Q: What does HSE give for an ultrathin sheet of rhombohedral CaGe2As2 (R-3m) (3-layer stack) (remark: doubtful: the gap is so narrow that the bands may be crossed or inverted)?
A: The calculated band-gap energy is 0.1 eV.